## U2Fe3Si5 (Ibam)
r2SCAN meta-GGA results
bulk modulus: 128 GPa

## InK6O4 (P63mc, No. 186)
r2SCAN meta-GGA results
states at the Fermi level: 0.085 per eV per atom

## Pd4CoFe3 (C2/m, No. 12)
r2SCAN meta-GGA results
electrons per atom (filled shells, Fe 3d): 6.5
band centre from the Fermi level (filled shells, Fe 3d): -3.36 eV
electrons per atom (filled shells, Co 3d): 7.7
band centre from the Fermi level (filled shells, Co 3d): -2.56 eV
electrons per atom (filled shells, Pd 4d): 9.3
band centre from the Fermi level (filled shells, Pd 4d): -3.53 eV

## VBiSrO5 (P-1, No. 2)
r2SCAN meta-GGA results
bulk over shear modulus: 1.55
longitudinal sound speed: 3.71 km/s
transverse sound speed: 2.18 km/s
mean sound speed: 2.42 km/s
Debye temperature: 287 K
minimum lattice thermal conductivity: 0.71 W/(m K)